DFT results

3C-SiC, substitutional Pt on the C site, electrically neutral, 1x10^20 defects/cc; r²SCAN + T-matrix and Boltzmann transport (remark: this method missed its lab check); phonon thermal conductivity at 300 K with mean free paths limited to 20 nm by boundary scattering: 28.4 W m⁻¹ K⁻¹; phonon thermal conductivity at 300 K with mean free paths limited to 100 nm by boundary scattering: 58.3 W m⁻¹ K⁻¹; phonon thermal conductivity at 300 K with mean free paths limited to 1000 nm by boundary scattering: 85.9 W m⁻¹ K⁻¹